DFT results

formula & symmetry & system & functional & remark & energy per atom referenced to the P-6m2-ordered phase with 30% unlike pairs [meV/atom] \\
\hline
NbSTe & P3m1, No. 156 & ordered, space group P3m1, 20% unlike pairs & PET-MAD-S 1.6 (machine-learned potential) & doubtful: it includes the strain energy of another functional's geometry & -2.269 \\